Calculated properties

## Pmn21 Ag3PS4(100) on Ia-3 AgSbF6(100)
r2SCAN+rVV10 with HSE06 band edges results
valence band offset (film relative to the substrate): 1.13 eV
conduction band offset (film relative to the substrate): 0.0875 eV

## Hg0.4375Cd0.125Mg0.4375S/Si0.09375Ge0.90625 on Ge(110)
HSE06 + SOC results
valence band offset (first layer relative to the second layer): -1.60 eV
calculated energy gap of the first layer: 2.00 eV
calculated energy gap of the second layer: 0.749 eV